We ran ωB97M-V/SMD//B3LYP-D4 with no outer waters on the aqueous [LaCl(OH)(H2O)7]⁺ ion (capped square antiprismatic, singlet) and found that its HOMO energy is -9.906 eV, its LUMO energy (may be a diffuse state) is 0.349 eV, its continuum solvation energy is -393.3 kJ/mol and its dipole moment (about the center of mass) is 12.12 D.
We ran ωB97M-V/SMD//B3LYP-D4 with no outer waters on aqueous H2SO4 (singlet, protonated at sulfuryl O ×2; ligand, in any protonation state: sulfate) and found that its HOMO energy is -12.115 eV, its LUMO energy (may be a diffuse state) is 0.702 eV, its continuum solvation energy is -69.1 kJ/mol and its dipole moment is 6.37 D.